First-principles data

1. CaTi2SnO6 (P4/mmm): MACE-MPA-0 (machine-learned potential) formation energy from the elements -2.79 eV/atom
2. CrTi5ZrN7 (I4mm): MACE-MPA-0 (machine-learned potential) K_0 228 GPa
3. Al2In2As3Sb (Pm): PET-MAD-S 1.6 (machine-learned potential) (remark: without LO-TO splitting) highest-frequency Γ mode without LO–TO splitting 351 cm-1
4. Nb2Hf3Ti2C7 (Imm2), +1.5% biaxial strain in the (001) plane: GGA-PBEsol density of electronic states g(E) within roughly 0.4 eV on either side of the Fermi level 0.249 states/eV per atom, energy difference ΔE with respect to the unstrained lattice 9.143 meV atom⁻¹, half-trace of the in-plane stress tensor (compression negative) 8.661 GPa
5. PdCo3GeSi3 (R3): GGA-PBE atomic volume 12.1 Å³ per atom
6. HfZrTiN3 (P3m1), -0.8% biaxial strain in the (0001) plane: r2SCAN meta-GGA atomic volume 11.0 Å³ per atom
7. Zr4Co4Ge7 (I4/mmm): GGA-PBE atomic volume 15.4 Å³ per atom
8. InCd3 (Immm), +1.6% uniaxial strain along [100], other dimensions held: GGA-PBEsol (remark: doubtful) energy difference ΔE with respect to the unstrained lattice 1.814 meV atom⁻¹
9. Li2AgF3 (P63/mcm): WC electron band mass 0.66 mₑ
10. defect pyrochlore TaAgO3, +2.4% biaxial strain in the (110) plane, other dimensions held: r2SCAN meta-GGA (remark: doubtful) hole effective mass m_h* harmonically averaged over directions 1.126 mₑ, energy difference ΔE with respect to the unstrained lattice 16.28 meV atom⁻¹
11. PtVSSe3 (P3m1), -1.6% biaxial strain in the (0001) plane: PBE+D3(BJ) a 3.500 Å, cell parameter along the c axis 10.77 Å, ρ 7.485 g/cm^3, average nearest-neighbor distance 2.463 Å, d_min(Pt–first shell) 2.388 Å, longest Pt bond length in the first coordination shell 2.475 Å
12. Ni3CoSi8 (Pm-3m), +4.5% shear strain between [001] and [110]: SevenNet-0 (machine-learned potential) energy difference ΔE with respect to the unstrained lattice 2.520 meV atom⁻¹, tangential stress 1.406 GPa